DFT results

a-SiO2 (4.1 OH/nm²), reaction Mo(CO)6 → Mo(CO)5* + CO at a full inhibitor layer of bis(dimethylamino)dimethylsilane (bound by SiMe2(NMe2)2 + H* → SiC4H12N* + C2H7N; 2.1 per nm²), 1.45 nm² cell, gas at 10 Pa; transition-state theory on optB88-vdW//r²SCAN+rVV10 (remark: not checked against measurements; one patch of a glass that a learned potential made; the slab has a lower form; with estimated vibrations); Arrhenius activation energy for reaction from the adsorbed state (250 °C): 1.57 eV; log10(k/s⁻¹) from the adsorbed state at 250 °C: -2.6; decadic logarithm of the reverse reaction rate constant, k in s⁻¹, at 250 °C: 9.8; Arrhenius activation energy for desorption of the gaseous product at 250 °C: 0.09 eV; log10 of the first-order rate constant for desorption of the gaseous product in s⁻¹ at 250 °C: 12.7; log10 of the probability of reaction per gas-surface collision at 250 °C: -12.8
a-HfO2 (6.7 OH/nm²), reaction O-H* + HfI4 → O-HfI3* + HI at a full inhibitor layer of acetylacetone (enol) (bound by Hacac + OH* → C5H7O2* + H2O; 3.3 per nm²), less one molecule per cell,, 1.19 nm² cell, gas at 10 Pa; transition-state theory on ωB97M-V//r²SCAN+rVV10 (remark: not checked against measurements; an unconfirmed saddle; one patch of a glass that a learned potential made; with estimated vibrations); Arrhenius activation energy for reaction from the adsorbed state (250 °C): 1.35 eV; log10(k/s⁻¹) from the adsorbed state at 250 °C: 0.1; decadic logarithm of the reverse reaction rate constant, k in s⁻¹, at 250 °C: -0.8; log10 of the probability of reaction per gas-surface collision at 250 °C: -0.4
bare Ru(0001), reaction Ru(EtCp)2 → C14H17Ru* + H* (by C-H scission; Ru(EtCp)2 = bis(ethylcyclopentadienyl)ruthenium) at a full inhibitor layer of ethanethiol (bound by EtSH → C2H5S* + ½ H2; 6.3 per nm²), less one molecule per cell,, 1.57 nm² cell, gas at 10 Pa; transition-state theory on rev-vdW-DF2//r²SCAN+rVV10 (remark: not checked against measurements; an unconfirmed saddle; with estimated vibrations); Arrhenius activation energy for reaction from the adsorbed state (250 °C): 0.91 eV; log10(k/s⁻¹) from the adsorbed state at 250 °C: 4.0; decadic logarithm of the reverse reaction rate constant, k in s⁻¹, at 250 °C: 9.1; log10 of the probability of reaction per gas-surface collision at 250 °C: -10.2
W (110), bare, reaction [C2H6N]* + HfCl4 → Cl* + [C2H6N]HfCl3 at a full inhibitor layer of bis(dimethylamino)dimethylsilane (bound by SiMe2(NMe2)2 → SiC4H12N* + C2H6N*; 1.3 per nm²), 1.48 nm² cell, gas at 10 Pa; transition-state theory on rev-vdW-DF2//r²SCAN+rVV10 (remark: not checked against measurements; with estimated vibrations); Arrhenius activation energy for reaction from the adsorbed state (250 °C): 0.69 eV; log10(k/s⁻¹) from the adsorbed state at 250 °C: 5.2; decadic logarithm of the reverse reaction rate constant, k in s⁻¹, at 250 °C: 6.0; log10 of the probability of reaction per gas-surface collision at 250 °C: -8.9
Cu2O(100) with 5.6 bridging OH per 100 Å² (model for the native oxide on copper), reaction [C4H9S]* + Ru(EtCp)2 → EtCp* + [C4H9S]Ru(EtCp) (Ru(EtCp)2 = bis(ethylcyclopentadienyl)ruthenium) at a full inhibitor layer of butanethiol (bound by BuSH + OH* → C4H9S* + H2O; 5.6 per nm²), less one molecule per cell,, 1.43 nm² cell, gas at 10 Pa; transition-state theory on rev-vdW-DF2//r²SCAN+rVV10 (remark: not checked against measurements; a structure isn't fully relaxed; a surface atom is drawn up, over an unknown barrier; from a constrained structure, not a true saddle; with estimated vibrations); Arrhenius activation energy for reaction from the adsorbed state (250 °C): 5.06 eV; log10(k/s⁻¹) from the adsorbed state at 250 °C: -34.7; log10 of the probability of reaction per gas-surface collision at 250 °C: -48.2
bare Co(0001), reaction Ru(EtCp)2 → C14H17Ru* + H* (by C-H scission; Ru(EtCp)2 = bis(ethylcyclopentadienyl)ruthenium), 0.84 nm² cell, gas at 10 Pa; transition-state theory on rev-vdW-DF2//r²SCAN+rVV10 (remark: this method missed its lab check on sticking probabilities; a lower, reacted state exists; crowded by its periodic images; the saddle may be that of another motion; with estimated vibrations); Arrhenius activation energy for reaction from the adsorbed state (250 °C): 0.58 eV; log10(k/s⁻¹) from the adsorbed state at 250 °C: 6.8; decadic logarithm of the reverse reaction rate constant, k in s⁻¹, at 250 °C: 3.4; log10 of the probability of reaction per gas-surface collision at 250 °C: -1.2
amorphous Si3N4 with 4.3 NH2 and 4.3 NH per nm², reaction N-H* + MoO2Cl2 → N-MoO2Cl* + HCl at a full inhibitor layer of acetylacetone (enol) (bound by Hacac + NH2* → C5H7O2* + NH3; 3.4 per nm²), less one molecule per cell,, 1.16 nm² cell, gas at 10 Pa; transition-state theory on ωB97M-V//r²SCAN+rVV10 (remark: not checked against measurements; its edge-sharing tetrahedra may be unusually reactive; one patch of a glass that a learned potential made; the slab has a lower form; with estimated vibrations); Arrhenius activation energy for reaction from the adsorbed state (400 °C): 1.13 eV; log10(k/s⁻¹) from the adsorbed state at 400 °C: 4.8; decadic logarithm of the reverse reaction rate constant, k in s⁻¹, at 400 °C: 11.4; log10 of the probability of reaction per gas-surface collision at 400 °C: -6.0
a-Al2O3 (7.2 OH/nm²), reaction O-H* + HfCp2Me2 → O-Hf(C5H5)2Me* + CH4 (HfCp2Me2 = bis(cyclopentadienyl)dimethylhafnium), 1.11 nm² cell, gas at 10 Pa; transition-state theory on rev-vdW-DF2//r²SCAN+rVV10 (remark: this method missed its lab check on sticking probabilities; includes a surface proton's move; one patch of a glass that a learned potential made; the slab has a lower form); Arrhenius activation energy for reaction from the adsorbed state (250 °C): 0.11 eV; log10(k/s⁻¹) from the adsorbed state at 250 °C: 12.0
Mo native oxide, modeled as a-MoO3 with 4.1 OH/nm², reaction O-H* + MoCl5 → O-MoCl4* + HCl at a full inhibitor layer of butanethiol (bound by BuSH + OH* → C4H9S* + H2O; 4.1 per nm²), less one molecule per cell,, 1.46 nm² cell, gas at 10 Pa; transition-state theory on r²SCAN+rVV10 (remark: not checked against measurements; from a constrained structure, not a true saddle; one patch of a glass that a learned potential made; the products lie above the transition state; with estimated vibrations); Arrhenius activation energy for reaction from the adsorbed state (400 °C): 0.46 eV; log10 of the forward prefactor in s⁻¹ at 400 °C, with the adsorbed state as the initial state: 13.6; log10(k/s⁻¹) from the adsorbed state at 400 °C: 10.2; log10 of the probability of reaction per gas-surface collision at 400 °C: -1.7
TiN(111), with a full layer of O in the places of the next N, and H on one O in three, reaction O-H* + HfCp2Me2 → O-Hf(C5H5)2Me* + CH4 (HfCp2Me2 = bis(cyclopentadienyl)dimethylhafnium), 0.93 nm² cell, gas at 10 Pa; transition-state theory on r²SCAN+rVV10 (remark: this method missed its lab check on sticking probabilities; a higher saddle may lie on the way); Arrhenius activation energy for reaction from the adsorbed state (250 °C): 0.69 eV; log10 of the forward prefactor in s⁻¹ at 250 °C, with the adsorbed state as the initial state: 12.9; log10(k/s⁻¹) from the adsorbed state at 250 °C: 6.3; log10 of the probability of reaction per gas-surface collision at 250 °C: -3.2
Mo (110), bare, reaction Mo(cht)(CO)3 → Mo(cht)(CO)2* + CO* (Mo(cht)(CO)3 = tricarbonyl(cycloheptatriene)molybdenum) at a full inhibitor layer of butanethiol (bound by BuSH → C4H9S* + ½ H2; 5.9 per nm²), less one molecule per cell,, 1.54 nm² cell, gas at 10 Pa; transition-state theory on optB88-vdW//r²SCAN+rVV10 (remark: not checked against measurements; a higher saddle may lie on the way; from a constrained structure, not a true saddle; other bonds change too; the inhibitors move aside, over an unknown barrier; the top may be a constrained point on the way into the layer; with estimated vibrations); Arrhenius activation energy for reaction from the adsorbed state (250 °C): 2.60 eV; log10(k/s⁻¹) from the adsorbed state at 250 °C: -14.8; log10 of the probability of reaction per gas-surface collision at 250 °C: -25.1
amorphous Ta2O5 with 4.7 OH per nm², reaction O-H* + Ru(EtCp)2 → O-Ru(EtCp)* + EtCpH (Ru(EtCp)2 = bis(ethylcyclopentadienyl)ruthenium) at a full inhibitor layer of aniline (bound by aniline + OH* → C6H6N* + H2O; 3.9 per nm²), less one molecule per cell,, 1.27 nm² cell, gas at 10 Pa; transition-state theory on rev-vdW-DF2//r²SCAN+rVV10 (remark: not checked against measurements; crowded by its periodic images; from a constrained structure, not a true saddle; one patch of a glass that a learned potential made; the slab has a lower form; with estimated vibrations); Arrhenius activation energy for reaction from the adsorbed state (250 °C): 1.09 eV; log10(k/s⁻¹) from the adsorbed state at 250 °C: 1.6; log10 of the forward rate per site in s⁻¹ at 250 °C, ignoring the reverse reaction: -7.3
bare Cu(111), reaction [C4H9O3P]H* + Hf(NMe2)4 → [C4H9O3P]Hf(NMe2)3* + HNMe2 (Hf(NMe2)4 = tetrakis(dimethylamido)hafnium) at a full inhibitor layer of butylphosphonic acid (bound by BuPO3H2 → PC4H10O3* + ½ H2; 5.4 per nm²), less one molecule per cell,, 1.48 nm² cell, gas at 10 Pa; transition-state theory on r²SCAN+rVV10 (remark: not checked against measurements; the reference layer relaxed to a lower form; with estimated vibrations); Arrhenius activation energy for reaction from the adsorbed state (250 °C): 1.14 eV; log10 of the forward prefactor in s⁻¹ at 250 °C, with the adsorbed state as the initial state: 9.9; log10(k/s⁻¹) from the adsorbed state at 250 °C: -1.0; decadic logarithm of the reverse reaction rate constant, k in s⁻¹, at 250 °C: 12.1; log10 of the probability of reaction per gas-surface collision at 250 °C: -15.9
hydroxylated m-ZrO2(-111), bridging OH coverage 4.5 nm⁻², reaction O-H* + Ru(tmm)(CO)3 → O-Ru(CO)3(tmm·H)* (Ru(tmm)(CO)3 = tricarbonyl(trimethylenemethane)ruthenium), 1.33 nm² cell, gas at 10 Pa; transition-state theory on ωB97M-V//r²SCAN+rVV10 (remark: r2SCAN+rVV10 missed its lab check on sticking probabilities; a lower path may exist; with estimated vibrations); Arrhenius activation energy for reaction from the adsorbed state (250 °C): 1.22 eV; log10(k/s⁻¹) from the adsorbed state at 250 °C: 1.3; decadic logarithm of the reverse reaction rate constant, k in s⁻¹, at 250 °C: 3.9; log10 of the forward rate per site in s⁻¹ at 250 °C, ignoring the reverse reaction: -5.1
amorphous Si2N2O with surface coverages of 1.7 nm⁻² for NH2, 3.4 nm⁻² for OH and 3.4 nm⁻² for NH, reaction O-H* + Ge2H6 → O-GeH2(GeH3)* + H2, 1.18 nm² cell, gas at 10 Pa; transition-state theory on rev-vdW-DF2//r²SCAN+rVV10 (remark: this method missed its lab check on sticking probabilities; its edge-sharing tetrahedra may be unusually reactive; one patch of a glass that a learned potential made; the slab has a lower form; with estimated vibrations); Arrhenius activation energy for reaction from the adsorbed state (250 °C): 1.56 eV; log10(k/s⁻¹) from the adsorbed state at 250 °C: -3.9; decadic logarithm of the reverse reaction rate constant, k in s⁻¹, at 250 °C: -1.1; log10 of the probability of reaction per gas-surface collision at 250 °C: -16.9